DFT results

Si3H8 adsorbed on Si-terminated PtSi(011) (b < a < c) precovered with 5.1 F nm⁻² (1.58 nm² cell) was studied in rev-vdW-DF2 (remark: it may split as it lands), where its maximum Si–H bond distance in the adsorbate equals 1.55 Å and its r(Si–Si) within the adsorbate equals 2.35 Å.
SiH3Cl adsorbed on Si-terminated CoSi2(111) precovered with 4.0 (Cp) per nm² (1.49 nm² cell) was studied in rev-vdW-DF2 (remark: the layer has a lower arrangement that the search missed), where its maximum Si–H bond distance in the adsorbate equals 1.49 Å and its Si–Cl bond length in the adsorbate equals 2.08 Å.